DFT results

| crystal | functional | remark | thermochemical threshold E_th(0 K) [eV] |
|---|---|---|---|
| H-loss channel forming MoHF⁻ in DEA to gaseous MoH2F | PBE0-D3(BJ)//ωB97X-D3(BJ) | not checked against measurements | 1.21 |